Computed values

Task: estimate the PBE0-D3(BJ)//ωB97X-D3(BJ) result for the electron-induced cleavage of a free Ge(NH₂)₂ molecule into neutral Ge(NH₂), the NH₂⁺ fragment ion and 2 outgoing electrons (remark: not checked against measurements).
Answer: thermochemical threshold energy at 0 K 14.60 eV

Q: What does PBE0-D3(BJ) give for the gas-phase reaction SiF3Br → SiF3 + Br?
A: The Si-Br distance to the leaving ligand in the reactant is 2.159 Å, the total Wiberg-Mayer bond order to the leaving ligand is 1.01, the relaxed force constant of the bond that breaks is 282 N/m, the Bader charge on the leaving ligand in the reactant is -0.69 e and the electronic dissociation energy to unrelaxed fragments is 422 kJ/mol.

Task: estimate the DFT-LDA result for SrTiO₃ perovskite ((110) film at +1% biaxial strain, space group Cc, pseudocubic axes a ≤ b, single domain at 0 K and fixed strain) (remark: the same calculation in r2SCAN+rVV10 missed its lab check; the cell is polar, so this may be a frozen ferroelectric's response; omits the quantum motion that keeps real SrTiO3 non-polar).
Answer: lowest principal static permittivity 317, middle principal static permittivity 430 and highest principal static permittivity 790

Task: estimate the HSE06-D3(BJ)//r2SCAN+rVV10 with a ωB97M-V cluster correction result for the reaction SiH3CH3(g) → SiH2CH3* + H* (dissociative adsorption) at the two atoms of the upper terrace's last dimer (bare Si and bare Si) on otherwise H-covered Si(001)-(2×1) with SB steps (rebonded) (surface supercell of 4.73 nm²) (remark: not checked against measurements).
Answer: adsorption energy before reaction (negative if bound) -0.40 eV and reaction energy (from the separated reactants to the product) -2.38 eV

Task: estimate the r2SCAN + a Boltzmann size-effect model result for epsilon1-Cu3Ge (space group Pmmn) ((010) top surface, current along [100], single crystal with fully diffuse surfaces, with the a axis shorter than b) (remark: not checked against measurements; its bulk resistivity comes from a calculation that missed its lab check).
Answer: square-wire resistivity at 295 K (5 nm wide) 20.4 μΩ cm, square-wire resistivity at 295 K (10 nm wide) 13.3 μΩ cm and square-wire resistivity at 295 K (20 nm wide) 9.58 μΩ cm

Q: What does PBEsol on r2SCAN geometries give for an Ru atom dissolved interstitially in amorphous HfSiO₄ (net charge +1, Fermi energy at midgap, cell average over ground-state sites) (remark: not checked against measurements; a learned potential made the glass; this method may prefer other sites)?
A: The solution energy (against bulk Ru) is 3.94 eV and the solution energy (against a free Ru atom) is -3.83 eV.

Q: What does transition-state theory on optB88-vdW//r2SCAN+rVV10 give for the reaction [CH3O3S]* + Hf(NMe2)4 → NMe2* + [CH3O3S]Hf(NMe2)3* (Hf(NMe2)4 = tetrakis(dimethylamido)hafnium) at a full inhibitor layer of methanesulfonic acid (bound by MeSO3H → CH3SO3* + ½ H2; 5.7 per nm²), less one molecule per cell, on bare Ru(0001) (1.57 nm² cell, gas at 10 Pa) (remark: not checked against measurements; with estimated vibrations)?
A: The log10 of the rate constant of the reaction from the adsorbed state in s⁻¹ (250 °C) is -8.4.

Task: estimate the DFT (r2SCAN) result for a Zn atom (bonded to 4 O at 1.92 to 2.02 Å) (the higher in coupling of 2 such) in amorphous InGaZnO4 (cooled at 270 K/ps) (defect-free, quenched sample 1) (remark: such values missed their lab check; a learned potential made the glass).
Answer: quadrupole coupling C_Q of ⁶⁷Zn 21.4 MHz and field-gradient asymmetry η 0.42

Task: estimate the r2SCAN+rVV10 + harmonic transition-state theory on rescaled r2SCAN geometries and vibrations result for diffusion of interstitial chlorine in AuAl₂ (space group Fm3̄m) (remark: not checked against measurements; the barrier differs much at the rougher settings that chose the path; most of the impurity would be trapped at vacancies, so a measured diffusivity would be lower; reaching this path from the most stable site may cost more).
Answer: log10 of the diffusivity in m²/s (100 °C) -11.8, log10 of the diffusivity in m²/s (400 °C) -10.0, log10 of the diffusivity in m²/s (800 °C) -9.1, activation energy of diffusion (Arrhenius slope at 400 °C) 0.31 eV and log10 of the diffusion prefactor D0 in m²/s (400 °C) -7.6

Task: estimate the ωB97M-V//r2SCAN+rVV10 result for atomic Cl adsorbed on α-cristobalite SiO2(101) with 4.9 OCH3 per nm² (coverage 0.61 per nm², reacted: CH3Cl (with CH3 from the surface, unbound)) (remark: not checked against measurements; other products may be lower).
Answer: reactive adsorption energy from the gas (negative if exothermic) -0.68 eV

Task: estimate the CCSD(T)//ωB97X-D3(BJ) result for the splitting of a free PtBr(CO) molecule into neutral Pt(CO) and Br fragments (remark: not checked against measurements).
Answer: bond dissociation energy at 0 K 2.48 eV

Q: What does transition-state theory on ωB97M-V//r2SCAN+rVV10 give for the reaction N-H* + HfCp2Cl2 → N-Hf(C5H5)2Cl* + HCl (HfCp2Cl2 = dichlorobis(cyclopentadienyl)hafnium) on AlN(0001) with every outermost Al atom capped, 75% by NH₂ and 25% by NH₃ (1.00 nm² supercell, gas pressure 10 Pa) (remark: r2SCAN+rVV10 missed its lab check on sticking probabilities; a higher saddle may lie on the way; an upper limit; the polar slab has an unscreened field)?
A: The Arrhenius activation energy of the reaction from the adsorbed state (250 °C) is 1.93 eV, the log10 of the rate constant of the reaction from the adsorbed state in s⁻¹ (250 °C) is -6.2 and the log10 of the reaction probability per collision (250 °C) is -16.4.

Task: estimate the rev-vdW-DF2 result for MoNF₂* + H* → MoNF* + HF* on the Mo/N-terminated β-Mo₂N(001) surface (remark: this method puts whole depositions too far uphill).
Answer: reaction energy (each species adsorbed separately) 1.42 eV

Q: What does RPBE//rev-vdW-DF2 give for the bond scission of adsorbed CH₃CH that gives CH₂CH* and H* on tungsten (110) (remark: not checked against measurements)?
A: The reaction energy (each species adsorbed separately) is -0.73 eV.

Q: What does ωB97M-V//ωB97X-D3(BJ) give for the gas-phase dissociation AlH(NEtMe) → AlH + NEtMe (remark: not checked against measurements)?
A: The bond dissociation energy at 0 K is 2.26 eV.

Q: What does rev-vdW-DF2//PBE0-D3(BJ) give for the gas-phase reaction Ti(N(CH3)2)4 → TiH(N(CH3)2)3 + CH3NCH2 (remark: the same calculation in ωB97M-V missed its lab check on main-group barriers)?
A: The activation enthalpy at 298 K (one step) is 186.5 kJ/mol.